Ca2MnWN4 (Pmn21) was studied in DFT (r2SCAN), where its average net Bader charge per Ca atom equals 1.49 e, its average net Bader charge per Mn atom equals 1.30 e, its average net Bader charge per W atom equals 2.38 e and its average net Bader charge per N atom equals -1.66 e.
La$_{6}$Ir$_{2}$C (P2$_{1}$/c, monoclinic) was studied in DFT (r2SCAN), where its average net Bader charge per La atom equals 1.07 e, its average net Bader charge per Ir atom equals -2.26 e and its average net Bader charge per C atom equals -1.93 e.
PtCuAl (C2/m, monoclinic) was studied in DFT (r2SCAN), where its average net Bader charge per Pt atom equals -2.05 e, its average net Bader charge per Cu atom equals -0.01 e and its average net Bader charge per Al atom equals 2.06 e.
Within r2SCAN+rVV10, CsHI3 (P-1) is found to have an average net Bader charge per Cs atom of 0.83 e, an average net Bader charge per H atom of 0.05 e and an average net Bader charge per I atom of -0.29 e.
Nb$_{3}$Mo$_{3}$Al$_{2}$ (R32, rhombohedral) was studied in DFT (r2SCAN), where its average net Bader charge per Nb atom equals 0.41 e, its average net Bader charge per Mo atom equals -0.65 e and its average net Bader charge per Al atom equals 0.37 e.
ScInSn (Cmcm, orthorhombic) was studied in DFT (r2SCAN), where its average net Bader charge per Sc atom equals 1.41 e, its average net Bader charge per In atom equals -0.31 e and its average net Bader charge per Sn atom equals -1.10 e.
MgFeV(P$_{2}$O$_{7}$)$_{2}$ (P1, triclinic) was studied in r2SCAN+U, where its average net Bader charge per Mg atom equals 1.78 e, its average net Bader charge per Fe atom equals 2.07 e, its average net Bader charge per V atom equals 2.07 e, its average net Bader charge per P atom equals 3.89 e and its average net Bader charge per O atom equals -1.53 e.
Within DFT (r2SCAN), LaNiCu$_{4}$ (P$\bar{6}$m2, hexagonal) is found to have an average net Bader charge per La atom of 1.45 e, an average net Bader charge per Ni atom of -0.39 e and an average net Bader charge per Cu atom of -0.26 e.
NbCo2Ir (P4/mmm) was studied in DFT (r2SCAN), where its average net Bader charge per Nb atom equals 1.39 e, its average net Bader charge per Co atom equals -0.12 e and its average net Bader charge per Ir atom equals -1.14 e.
Within DFT (r2SCAN), Nb2CoIr9 (P4/mmm) is found to have an average net Bader charge per Nb atom of 1.67 e, an average net Bader charge per Co atom of 0.66 e and an average net Bader charge per Ir atom of -0.45 e.
Within r2SCAN+rVV10, C$_{10}$H$_{16}$N$_{10}$OS$_{2}$ (P$\bar{1}$, triclinic) is found to have an average net Bader charge per C atom of 0.70 e, an average net Bader charge per H atom of 0.36 e, an average net Bader charge per O atom of -1.24 e, an average net Bader charge per N atom of -1.12 e and an average net Bader charge per S atom of -0.15 e.
CsGdMnO$_{3}$ (Cmcm, orthorhombic) was studied in r2SCAN+U, where its average net Bader charge per Cs atom equals 0.82 e, its average net Bader charge per Gd atom equals 2.09 e, its average net Bader charge per Mn atom equals 1.33 e and its average net Bader charge per O atom equals -1.41 e.